Simulation summary

* V<sub>2</sub>IrN (space group R3m): r2SCAN Re(ε) at 633 nm 4.9, imaginary part of the dielectric function at 633 nm 38
* Mg<sub>2</sub>Ni (space group Fddd): r2SCAN Re(ε) at 633 nm -2.4, imaginary part of the dielectric function at 633 nm 17
* La<sub>2</sub>IrPdAu (space group P4/nmm): r2SCAN Re(ε) at 633 nm 4.3, imaginary part of the dielectric function at 633 nm 21
* Y<sub>2</sub>IrPtC (space group P4/mmm): r2SCAN Re(ε) at 633 nm -0.44, imaginary part of the dielectric function at 633 nm 14
* MgRhPdSn (space group F-43m): r2SCAN Re(ε) at 633 nm -1.7, imaginary part of the dielectric function at 633 nm 7.6
* Nb<sub>2</sub>RhSi<sub>2</sub> (space group C2/m): r2SCAN Re(ε) at 633 nm 5.6, imaginary part of the dielectric function at 633 nm 26
* IrCuIn<sub>4</sub> (space group I4/mcm): r2SCAN Re(ε) at 633 nm -6.9, imaginary part of the dielectric function at 633 nm 13
* YScAu<sub>4</sub>Zn<sub>2</sub> (space group R-3m): r2SCAN Re(ε) at 633 nm -8.1, imaginary part of the dielectric function at 633 nm 9.3